Computed values

Within DFT (r2SCAN), Si substituting for Al (site 2 of 5) in Ga3Al5P5Sb3 (space group Pmm2) (1 in 10) is found to have a cell parameter a of 4.078 Å, a lattice parameter b of 4.035 Å, a lattice parameter c of 22.71 Å, a ⟨dNN⟩ (dopant site, 4-fold coordination) of 2.451 Å and a lattice volume change on a per-atom basis of -0.469 %.

Within vdW-DF-cx, a neutral V_Ba center in melilite-type Ba2FeGe2O7 (48-atom cell) is found to have a total magnetization of the cell of 18 μ_B and a largest on-site spin moment of 3.830 μ_B.

Cr3 Nb2 Ta2 (space group P3m1, trigonal) was studied in hybrid DFT (HSE06), where its density of states within about 0.4 eV of the Fermi energy equals 0.579 states/eV per atom and its mixing enthalpy with respect to P6/mmm Ta4Cr3 and P6/mmm Nb4Cr3 equals 0.261 meV atom⁻¹.

Within DFT (LDA), the (10-10) surface of YPtSn (space group P-62m) (12.9 Å film) (remark: doubtful: it includes the strain energy of another functional's geometry) is found to have a surface energy per unit area of 1.52 J m⁻².

A neutral Fe-on-Ni antisite in L12 Fe3Ni (space group Pm-3m) (32-atom cell, Ni-rich) was studied in DFT (r2SCAN), where its energy of formation equals 0.34 eV.

Within DFT (r2SCAN), a (10-10)-oriented N1 Ti3 surface (space group R-3c, rhombohedral) (5.9 Å film) is found to have an average nearest-neighbor distance of 1.995 Å, an extent of the slab's atomic coordinates along the surface normal of 4.347 Å and a shortest interatomic distance of 1.916 Å.

A neutral V_U center in Cs1 Te5 U1 Zr1 (space group Pmma, orthorhombic) (32-atom cell) was studied in DFT (LDA), where its density of states within about 0.4 eV of the Fermi energy equals 0.925 states/eV per atom, its spin polarization P close to the Fermi level equals 44.02 % and its largest on-site spin moment equals 1.404 μ_B.

A neutral V_S center in Al2 S3 (space group R-3, rhombohedral) (70-atom cell, Al-rich) was studied in DFT (r2SCAN), where its energy of formation equals 2.10 eV.

A neutral V_Zn center in Mg4 Sr1 Zn1 (space group Pmma, orthorhombic) (48-atom cell) was studied in DFT (r2SCAN), where its density of states within about 0.4 eV of the Fermi energy equals 0.459 states/eV per atom.

Au5 Ru4 (space group I4/mmm, tetragonal) was studied in hybrid DFT (HSE06), where its calculated band gap equals 0.00 eV.

Within MS0, a neutral C_i center in Pd3 Pt12 Ru1 (space group P4/mmm, tetragonal) (32-atom cell) is found to have a density of states within about 0.4 eV of the Fermi energy of 1.397 states/eV per atom.

A Pt_Zr center in scheelite-type ZrSiO4 (1 in 4) was studied in DD-RSH-CAM, where its calculated largest spacing between adjacent energy levels near the Fermi level equals 5.196 eV and its calculated energy of the lowest unoccupied state relative to the highest occupied state equals 5.196 eV. Measurements on undoped ZrSiO4 (amorphous) find a band gap of 6.0 eV.

Within MACE-MPA-0 (machine-learned potential), a P_Te center (next to 1 Cu and 2 Pd) in Cu1 Pd1 Te4 (space group P2/m, monoclinic) (1 in 32) is found to have an energy of substitution of 0.77 eV.

A Sb_S center in Mo1 S1 Te1 (space group Pnma, orthorhombic) (1 in 8) was studied in HSE06+D3(BJ) (remark: doubtful: it includes the strain energy of another functional's geometry), where its energy of substitution equals 2.58 eV.

A neutral V_Zn center in Ge2 Rh4 Zn1 (space group P4/mmm, tetragonal) (28-atom cell, from the pure elements) was studied in PET-OMat-S (machine-learned potential), where its energy of formation equals 1.09 eV.

P substituting for Se in a sheet of Nb2WS4Se2 (1 in 8) was studied in DFT (r2SCAN), where its density of states within about 0.4 eV of the Fermi energy equals 0.496 states/eV per atom.

Within rev-vdW-DF2, Hf1 S2 Se1 Sn1 Te1 (space group P1, triclinic) is found to have a mean atomic volume of 26.3 Å3/atom.

A (100)-oriented slab of Ge3 O8 Zn2 (about 10 Å thick (on the ordered crystal's own axes), with Cu for the outermost Zn) was studied in hybrid DFT (HSE06), where its magnetization M equals 0.08 Bohr magnetons per atom.

Within DFT-PBEsol, a neutral Co_Ti center (next to 1 Co, 5 Cu and 8 Ti) in Co1 Cu2 Ru1 Ti4 (space group P4mm, tetragonal) (32-atom cell, from the pure elements) is found to have an energy of formation of 0.60 eV.

Within TASK, a neutral V_Cu center in Ca1 Cu4 Mg2 (space group I4/mmm, tetragonal) (28-atom cell) is found to have a density of states within about 0.4 eV of the Fermi energy of 0.339 states/eV per atom.

Within r2SCAN+D3(BJ)-ATM, O6 Ta1 Ti2 (space group P42/mnm, tetragonal) is found to have a density of states within about 0.4 eV of the Fermi energy of 0.283 states/eV per atom, a spin polarization P close to the Fermi level of 72.41 % and a largest on-site spin moment of 0.371 μ_B.

Within PBEsol+SOC, a (110)-oriented Al4 Co3 Mn1 surface (space group P4/mmm, tetragonal) (4.0 Å film) is found to have a density of states within about 0.2 eV of the Fermi energy of 1.207 states/eV per atom, a largest on-site spin moment of 2.909 μ_B and a maximum absolute site-resolved orbital moment m_orb of 0.069 μ_B.

Within DFT (LDA), a (100)-oriented Ba1 Ge2 Mg1 Pt1 surface (space group I-4m2, tetragonal) (8.8 Å film) is found to have a workfunction of 3.51 eV.

Within DFT (r2SCAN), a Sc_In center in NaCl-type InSe (6.25% Sc) (remark: doubtful: the k-mesh, or the interpolation on it, may be too coarse) is found to have a density of states within about 0.4 eV of the Fermi energy of 0.404 states/eV per atom.

Within TPSS, a neutral B_i center in Pd9 Ta1 Y2 (space group P4/mmm, tetragonal) (24-atom cell, from the pure elements) (remark: doubtful: it includes the strain energy of another functional's geometry) is found to have an energy of formation of 0.33 eV.

A 2D form of Br6 Mg1 Sc2 (space group C2/m, monoclinic) (3 layers) was studied in r2SCAN+D3(BJ), where its workfunction equals 3.64 eV.

Within DFT (r2SCAN), a (010)-oriented Al1 Ga2 Mg3 surface (space group Ibam, orthorhombic) (14.2 Å film) (remark: doubtful) is found to have a density of states within about 0.2 eV of the Fermi energy of 0.292 states/eV per atom.

An As_Te center in Ga1 In1 S1 Te1 (space group P-6m2, hexagonal) (1 in 8) was studied in TM (remark: doubtful: it includes the strain energy of another functional's geometry), where its energy of substitution equals 0.63 eV.

A Re_Cd center in greenockite (CdS) (1 in 18) was studied in AM05 (remark: doubtful: it includes the strain energy of another functional's geometry), where its energy of substitution equals 4.31 eV.

Within optB88-vdW, a (100)-oriented Ag1 Au1 Ca6 surface (space group I4/mmm, tetragonal) (5.2 Å film) (remark: doubtful: it includes the strain energy of another functional's geometry) is found to have a surface energy per unit area of 0.59 J m⁻².

Within DFT (r2SCAN), S2 Se1 Te2 Zn5 (space group Cm, monoclinic) is found to have a calculated minimum direct energy gap of 1.539 eV.

a (10-10)-oriented beta-Nb2C surface (space group P-31m, trigonal) (20.2 Å film) was studied in r2SCAN+SOC (remark: doubtful: it includes the strain energy of another functional's geometry), where its surface energy per unit area equals 3.09 J m⁻².